Calculated properties

Crystal, Method, Remark, E_c − E_F at the interface [eV], E_F − E_v at the interface [eV]
Ti2O3(0001) [R-3c] on a K2S(111) [Fm-3m] substrate, r²SCAN+rVV10 with HSE06 band edges, this method failed a lab check: a barrier's change between two metals on one substrate, -0.11, 3.47